Computed values

crystal & case & method & remark & isotropic ⁹¹Zr hyperfine coupling a [MHz] \\
\hline
m-zirconium(IV) oxide & ($\mathrm{Sr_{Zr}}$ + $\mathrm{v_{O}}$) complex, charge -1, spin 1/2, on the O site with 3 Zr at a mean 2.09 Å, about C1 symmetry, nucleus: Zr with 6 O at 2.00 to 2.28 Å, 3.59 Å from the atom with the most spin & HSE06 & hardly checked against measurements for such a metal; much of the isotropic part may be the PAW potential's error; the isotropic part is numerically unsure by about 3 MHz; the orbital term is left out, and may be large; the isotropic part lacks core polarization & -63.8 \\